Computed values

| crystal | case | theory | remark | d_C-H [Å] | distance from adsorbate C to the bonded surface Si atom [Å] | vertical distance above the highest heavy atom of the adsorbate-free surface [Å] |
|---|---|---|---|---|---|---|
| CH3-terminated amorphous SiO2 (4.1 Si-CH3 nm⁻²) | C atom (in CH3; bonded to 3 H, and to Si of the surface) of reacted GaMe3 (split into C2H6Ga (on O) and CH3 (on Si)), areal coverage of 0.69 per square nanometer | r2SCAN+rVV10 | one small patch, and a learned potential made the glass; other products may be lower | 1.09 | 1.86 | -0.5 |